[DFT (r2SCAN)] CaZn2N2 (P-3m1), (0001) surface: ionization energy = 3.88 eV
[DFT (r2SCAN)] Al6 O12 Te1(01-1) slab (P-1): ionization energy = 6.72 eV